{"formula": "Ta6Cu8Be15", "sg": "Fm-3m", "xc": "r2SCAN meta-GGA", "calculated band gap with SOC [eV]": 0.00}
{"formula": "tetragonal Sn2Pd2La", "sg": "I4/mmm", "xc": "r2SCAN meta-GGA", "calculated band gap with SOC [eV]": 0.00}
{"formula": "monoclinic Pd2Nb3Ta3", "sg": "C2/m", "xc": "r2SCAN meta-GGA", "calculated band gap with SOC [eV]": 0.00}
{"formula": "tetragonal La4Te7", "sg": "P-42m", "xc": "r2SCAN+rVV10", "calculated band gap with SOC [eV]": 0.00}